Calculated properties

SevenNet-l3i5 (machine-learned potential) gives Br4 Ca1 In1 Tl1 in Cm an enthalpy of formation of -1.4 eV/atom.

rMS-RPBEl predicts that Al1 In1 N4 Sc2 in R-3m has a cell volume per atom of 11 Å³/atom.

PET-OMat-S+D3(BJ) (machine-learned potential) gives As1 Ba2 Bi1 Li2 in P-6m2 an isotropic shear modulus μ (Hill approximation) of 24.58 GPa, a Young's modulus (Voigt–Reuss–Hill average) of 59.00 GPa, a C11 of 70.03 GPa, a C12 of 15.01 GPa, a C13 of 21.24 GPa and a C33 of 44.46 GPa.

MACE-MPA-0 (machine-learned potential) gives C2 Cu1 Na1 in P4/mmm (remark: without LO-TO splitting) a highest phonon wavenumber at q = 0 (without LO–TO splitting) of 1886 cm⁻¹.